Simulation summary

[DFT (PBEsol)] YNi11Si (C2/m, #12), neutral missing nickel atom (next to 8 Ni and 2 Si), 26-atom supercell, referenced to the pure elements: defect formation energy = 1.4 eV
[BEEF-vdW] La6CoZn2 (P-62m, #189), neutral missing lanthanum atom (14-fold site), 27-atom supercell, referenced to the pure elements (remark: doubtful: it includes the strain energy of another functional's geometry): defect formation energy = 1.7 eV
[DFT (PBEsol)] RhPt2Zn4 (I4/mmm, #139), neutral missing rhodium atom, 28-atom supercell, referenced to the pure elements: defect formation energy = 2.0 eV
[hybrid DFT (HSE06)] HfV3Ga2N2 (P3m1, #156), neutral missing gallium atom (next to 6 Ga, 3 Hf and 3 V), 32-atom supercell, referenced to the pure elements (remark: doubtful: it includes the strain energy of another functional's geometry): defect formation energy = 2.7 eV
[PET-OMAD-S (machine-learned potential)] Ti2MoCu (Fm-3m, #225), neutral missing copper atom, 32-atom supercell, referenced to the pure elements: defect formation energy = 1.9 eV
[DFT (PBEsol)] SrRh2B2N (I4/mmm), neutral N vacancy, 30-atom cell, from the pure elements: defect formation energy = 1.8 eV
[PET-OMat-S (machine-learned potential)] Mg2In3MnS8 (R-3m, #166), neutral missing magnesium atom, 28-atom supercell, referenced to the pure elements: defect formation energy = 3.2 eV
[DFT (PBEsol)] MgNb2Ir3 (P4/mmm, #123), neutral iridium on the magnesium site, 24-atom supercell, referenced to the pure elements: defect formation energy = 1.9 eV
[hybrid DFT (HSE06)] Rh7Al (Fm-3m, #225), neutral missing rhodium atom (next to 2 Al and 10 Rh), supercell of 32 atoms, under aluminum-rich conditions (remark: doubtful: it includes the strain energy of another functional's geometry): defect formation energy = 2.0 eV
[r²SCAN+D3(BJ)] Rb2P3 (Fmmm, #69), neutral fluorine in an interstitial position, supercell of 30 atoms, under phosphorus-rich conditions: defect formation energy = -3.2 eV
[hybrid DFT (HSE06)] Ag2Cu7Al3 (Imm2), neutral Ag-on-Al antisite (next to 2 Ag and 10 Cu), 36-atom cell, from the pure elements (remark: doubtful: it includes the strain energy of another functional's geometry): defect formation energy = 1.1 eV
[MACE-MPA-0 (machine-learned potential)] Ba2Pd6AlB (C2/m, #12), neutral missing palladium atom, 30-atom supercell, referenced to the pure elements: defect formation energy = 1.2 eV